DFT results

Task: estimate the r2SCAN+D3(BJ) result for Mo3S4Se2 (space group Cm, monoclinic).
Answer: hole mass (harmonic mean over directions) 0.774 m_e

Task: estimate the DFT (LDA) result for GeSi13 (space group Cm).
Answer: hole mass (harmonic mean over directions) 0.216 m_e

Q: What does DFT (r2SCAN) give for Ge4SSe2Te (space group P4mm, tetragonal) (remark: doubtful: the gap is so narrow that the bands may be inverted)?
A: The hole mass (harmonic mean over directions) is 0.094 m_e.

Task: estimate the DFT (r2SCAN) result for MnTiF6 (manganese(II) hexafluorotitanate) (space group Fm-3m, cubic) ((111) biaxial strain, ε_∥ = -1.5%, ε_⊥ = 0) (remark: doubtful).
Answer: hole mass (harmonic mean over directions) 1.439 m_e

Task: estimate the DFT (r2SCAN) result for Cl2Rb (space group I4/mmm, tetragonal).
Answer: hole mass (harmonic mean over directions) 1.239 m_e

Task: estimate the r2SCAN+D3(BJ) result for C3H3N7O3 (space group P-1, triclinic) ((100) in-plane biaxial strain of +1.6%).
Answer: hole mass (harmonic mean over directions) 4.293 m_e, energy relative to the unstrained cell 0.430 meV/atom and mean in-plane stress, positive in tension 0.388 GPa

Q: What does DFT (r2SCAN) give for BaGeK2SSe3 (space group P1, triclinic) (constrained to the BaAg2GeSSe3 lattice)?
A: The hole mass (harmonic mean over directions) is 1.004 m_e.

Q: What does DFT (LDA) give for beta-sodium azide?
A: The hole mass (harmonic mean over directions) is 1.984 m_e.

Task: estimate the rev-vdW-DF2+U result for Na2S4SiZn (space group I-4, tetragonal) (at 2 GPa).
Answer: hole mass (harmonic mean over directions) 0.670 m_e

Task: estimate the HLE17 result for Sc2S3 (scandium sesquisulfide) (space group Fddd, orthorhombic).
Answer: hole mass (harmonic mean over directions) 0.572 m_e

Task: estimate the r2SCAN+D4 result for CdHgMgTe3 (space group C222_1, orthorhombic).
Answer: hole mass (harmonic mean over directions) 0.246 m_e

Task: estimate the DFT (PBEsol) result for S2Se2SnZr (space group P-4, tetragonal) (at 3 GPa) (remark: doubtful).
Answer: hole mass (harmonic mean over directions) 0.779 m_e

Q: What does DFT (PBEsol) give for Al2S3 (aluminium sulphide) (space group I4_1md, tetragonal) (constrained to the Al2Se3 lattice) (remark: doubtful)?
A: The hole mass (harmonic mean over directions) is 1.153 m_e.

Task: estimate the DFT (r2SCAN) result for As4CaMg5 (space group P-3m1, trigonal) ((0001) in-plane biaxial strain of +2%).
Answer: hole mass (harmonic mean over directions) 0.254 m_e, energy relative to the unstrained cell 7.301 meV/atom and mean in-plane stress, positive in tension 2.571 GPa

Q: What does r2SCAN+D3(BJ) give for C5FeO5 (space group C2/c, monoclinic) (remark: doubtful)?
A: The hole mass (harmonic mean over directions) is 6.350 m_e.

Q: What does HSE06+D3 give for C4H10 (space group P21/c) (at 2 GPa) (remark: doubtful)?
A: The hole mass (harmonic mean over directions) is 4.034 m_e.

Q: What does PBEsol+D3(BJ) give for B3 beryllium sulphide ((001) in-plane biaxial strain of -1%)?
A: The hole mass (harmonic mean over directions) is 0.458 m_e, the energy relative to the unstrained cell is 1.738 meV/atom and the mean in-plane stress, positive in tension is -1.814 GPa.

Q: What does DFT (r2SCAN) give for MgIn2SiN4 (space group I-42m) (+2.4% biaxial strain in the (001) plane)?
A: The hole mass (harmonic mean over directions) is 0.868 m_e, the energy relative to the unstrained cell is 7.137 meV/atom and the mean in-plane stress, positive in tension is 3.682 GPa.

Task: estimate the LDA (VWN) result for Ag2CdCsF5 (space group Immm, orthorhombic) (remark: doubtful).
Answer: hole mass (harmonic mean over directions) 2.472 m_e

Q: What does DFT (r2SCAN) give for Ba3O9Ti2Zr (space group P-3m1, trigonal)?
A: The hole mass (harmonic mean over directions) is 1.218 m_e.

Task: estimate the DFT (LDA) result for LiSbSr (space group P6_3/mmc, hexagonal).
Answer: hole mass (harmonic mean over directions) 0.176 m_e, shear modulus (Hill average) 31.82 GPa, Young's modulus (Hill average) 75.27 GPa, elastic constant C11 92.33 GPa and elastic constant C12 17.16 GPa

Task: estimate the EV93 result for CuGdSTe (space group R-3m, rhombohedral) (+1% [0001] uniaxial strain).
Answer: hole mass (harmonic mean over directions) 0.583 m_e and largest spin moment on one atom 6.737 μB

Task: estimate the DFT (PBEsol) result for GdS6ScY2 (space group C2/m, monoclinic).
Answer: hole mass (harmonic mean over directions) 0.546 m_e and largest spin moment on one atom 6.766 μB

Task: estimate the DFT (LDA) result for Cl2HNa (space group Pnnm, orthorhombic) (+1.5% [010] uniaxial strain).
Answer: hole mass (harmonic mean over directions) 1.369 m_e